crystal & space group & method & result \\
\hline
Y$_{5}$TiN$_{6}$ & C2/m, No. 12 & r²SCAN & second-order elastic constant C$_{46}$ 0.5 GPa \\
Cr$_{2}$OSe & P2$_{1}$/m, No. 11 & r²SCAN & second-order elastic constant C$_{46}$ -1.1 GPa \\
C$_{12}$H$_{22}$CaO$_{14}$ & C2, No. 5 & r2SCAN+rVV10 & second-order elastic constant C$_{46}$ 0.0 GPa \\
Ba$_{4}$Ir$_{2}$Ga$_{3}$ & C2/m, No. 12 & r²SCAN & second-order elastic constant C$_{44}$ 23.8 GPa; second-order elastic constant C$_{55}$ 18.3 GPa; second-order elastic constant C$_{66}$ 20.0 GPa; second-order elastic constant C$_{15}$ -1.6 GPa; second-order elastic constant C$_{25}$ -2.2 GPa; second-order elastic constant C$_{35}$ 6.5 GPa \\